DFT results

Formula, Space group, Case, Theory, Remark, Result
ordered ZnS0.5Se0.5, Pmn21, -, Stillinger-Weber (force field), -, cell volume per atom 21.4 Å³/atom
InGa2Al2P3Sb2, Cm, -, BEEF-vdW, -, cell volume per atom 25.3 Å³/atom
Ca1 In2 P2, R-3m, -, DFT-r2SCAN, -, E_form -0.77 eV atom⁻¹
Cl6 Ga1 Pb1 Tl1, P3, -, r2SCANh, -, cell volume per atom 26.8 Å³/atom
CaAu2AgZn2, P-3m1, -3% biaxial strain in the (0001) plane, DFT-r2SCAN, -, electronic DOS in a window of about ±0.2 eV centered on the Fermi energy 0.380 states/eV per atom; strain energy 19.37 meV per atom; average of the two in-plane principal stresses (tension taken as positive) -5.199 GPa
Ag1 La1 Si1, I41md, biaxially strained by +2.4% in the (001) plane, DFT-HSE06, without LO-TO splitting, ω_max(Γ) 289 cm⁻¹
MgY2Al, Immm, -, DFT-PBEsol, -, electronic DOS in a window of about ±0.4 eV centered on the Fermi energy 0.625 states/eV per atom
TiMo3S2Se6, P3m1, -3% biaxial strain in the (0001) plane, GFN1-xTB (tight binding), doubtful: it relaxed to a cell whose proportions differ from the given one's by over 8%, theoretical lowest direct band-gap energy E_dir 0.482 eV